Simulation summary

compound; symmetry; system; functional; result
CaPb₂O₂Cl₂; C2/m, No. 12; -; HSE06; calculated band gap 3.45 eV
ordered Hf₀.₅Ti₀.₅S₂; C2/m, No. 12; 2D form, 4L; HISS; electron affinity 5.47 eV